optB88-vdW gives WMo3Te8 (Imm2) (at 3 GPa) (remark: doubtful) an electron effective mass of 0.51 electron masses. PBEsol gives SnPbCs₂I₆ (No. 83) (-3.6% biaxial strain in the (001) plane) an electron effective mass of 0.12 electron masses.